Computed values

formula, method, hole effective mass (harmonic mean over directions) [m_0]
β-NaFeO2-type LiInSe₂, DFT-r2SCAN, 0.667